First-principles data

- gas-phase oxidative addition Ru(cod)(CO)₂ + SiH₂Cl₂ → RuH(SiHCl₂)(cod)(CO)₂, cod: 1,5-cyclooctadiene: ωB97X-D3(BJ) Ru Hirshfeld charge (product) 0.22 e